Computed values

GaSb (F-43m) with C replacing 3.12% of the Ga atoms (5.5×10²⁰ cm⁻³) (periodic dopant array, charge state q = 0, cell fixed to the undoped r2SCAN+rVV10 lattice, no SOC) was studied in LAK on r2SCAN geometries (remark: not checked against measurements), where its total moment μ_tot per dopant equals 0.17 μ_B, its magnetic moment of the carbon atom equals 0.02 μ_B and its mag. moment on the atoms bonded to C equals 0.06 μ_B. β-Ga2O3 (C2/m) with V on 4.17% of the Ga sites (1.6×10²¹ cm⁻³) (periodic array of neutral dopants, site beside 6 O, at the undoped r2SCAN lattice, site symmetry m, no spin-orbit coupling) was studied in HSE06 on r2SCAN geometries (remark: not checked against measurements), where its total moment μ_tot per dopant equals 2 μ_B, its magnetic moment of the vanadium atom equals 1.86 μ_B and its mag. moment on the atoms bonded to V equals -0.03 μ_B. Within TASK on r2SCAN geometries, AlAs (F-43m) with Ge replacing 1.56% of the Al atoms (3.4×10²⁰ cm⁻³) (periodically repeated neutral dopants, lattice constants fixed at the undoped r2SCAN values, no SOC) (remark: not checked against measurements) is found to have a total moment μ_tot per dopant of 0.96 μ_B, a magnetic moment of the germanium atom of 0.20 μ_B and a mag. moment on the atoms bonded to Ge of 0.26 μ_B. hexagonal ZnO (P63mc) in which Mo substitutes for 1.39% of the Zn (dopant concentration 5.9×10²⁰ cm⁻³) (ordered neutral dopants, r2SCAN lattice parameters of the pristine host, site symmetry 3m, spin-orbit coupling neglected) was studied in LAK on r2SCAN geometries (remark: not checked against measurements), where its total moment μ_tot per dopant equals 2.04 μ_B, its magnetic moment of the molybdenum atom equals 1.67 μ_B and its mag. moment on the atoms bonded to Mo equals 0.14 μ_B. In2O3 (Ia-3) with Pb on 3.12% of the In sites (9.5×10²⁰ cm⁻³) (periodic array of neutral dopants, site beside 6 O, at the undoped r2SCAN lattice, site symmetry 2, no spin-orbit coupling) was studied in r2SCAN meta-GGA (remark: not checked against measurements; another form is close in energy, and other methods may prefer it; its carriers are neither clearly free nor bound), where its total moment μ_tot per dopant equals 0.15 μ_B, its magnetic moment of the lead atom equals 0.04 μ_B and its mag. moment on the atoms bonded to Pb equals 0.07 μ_B. HfS2 (P-3m1) with 11.1% of the Hf sites occupied by V (1.7×10²¹ cm⁻³) (bulk layered material, ordered neutral dopants, lattice constants fixed at pristine r2SCAN+rVV10 values, SOC neglected) was studied in LAK on r2SCAN+rVV10 geometries (remark: not checked against measurements), where its total moment μ_tot per dopant equals 1.01 μ_B, its magnetic moment of the vanadium atom equals 1.21 μ_B and its mag. moment on the atoms bonded to V equals -0.17 μ_B. Within r2SCAN on r2SCAN+rVV10 geometries, HfS2 (P-3m1) with P on 2.08% of the S sites (6.2×10²⁰ cm⁻³) (bulk layered material, ordered neutral dopants, lattice constants fixed at pristine r2SCAN+rVV10 values, SOC neglected) (remark: not checked against measurements) is found to have a total moment μ_tot per dopant of 1 μ_B, a magnetic moment of the phosphorus atom of 0.30 μ_B and a mag. moment on the atoms bonded to P of 0.03 μ_B. Within TASK on r2SCAN geometries, InGaZnO4 (R3m) with Ti on 25% of the Zn sites (3.1×10²¹ cm⁻³) (crystal with Ga and Zn in separate layers, periodic array of neutral dopants, at the undoped r2SCAN lattice, site symmetry m, no spin-orbit coupling) (remark: not checked against measurements; another form is close in energy, and other methods may prefer it; dopant states pin the Fermi level, so the carrier count is an estimate) is found to have a total moment μ_tot per dopant of 1.12 μ_B, a magnetic moment of the titanium atom of 1.05 μ_B and a mag. moment on the atoms bonded to Ti of -0.13 μ_B. Within HSE06 on r2SCAN geometries, InGaZnO4 (R3m) with Ta on 11.1% of the Zn sites (1.4×10²¹ cm⁻³) (crystal with Ga and Zn in separate layers, periodic array of neutral dopants, at the undoped r2SCAN lattice, site symmetry m, no spin-orbit coupling) (remark: not checked against measurements; another form is close in energy, and other methods may prefer it; unreliable, as the coarse k-mesh may polarize the carriers falsely) is found to have a total moment μ_tot per dopant of 1.03 μ_B, a magnetic moment of the tantalum atom of 0.72 μ_B and a mag. moment on the atoms bonded to Ta of 0.01 μ_B.